Calculated properties

Crystal	Symmetry	Case	Functional	Result
defect chalcopyrite MnGa₂S₄	-	-	DFT-r2SCAN	ΔEf -0.9 eV atom⁻¹
ordered Sn₀.₀₂₅Ge₀.₆₂₅Si₀.₃₅	P-4	(100) slab	DFT-r2SCAN	E_surf 1.2 J/m²
La₄BiSe₃ (lanthanum bismuth selenide)	Pmmm	-	r²SCAN+rVV10	shear modulus 35 GPa; Young's modulus E 90 GPa
Sr2MnTiO6	P4/mmm	-	DFT-PBEsol	magnetization M 0.0 μB/atom
Ge₂Ru₃O₁₀	Cmmm	-	DFT-r2SCAN	shear modulus 111 GPa; Young's modulus E 291 GPa
MgZnAl₂GeTe₃	P2₁	-	DFT-HSE06	calculated Eg 1.9 eV
LiMgZrTaN₄	C2	(110) slab	DFT-r2SCAN	E_surf 1.2 J/m²
IrInP₆ (iridium indium phosphide)	Pn-3	(100) slab	DFT-r2SCAN	E_surf 0.9 J/m²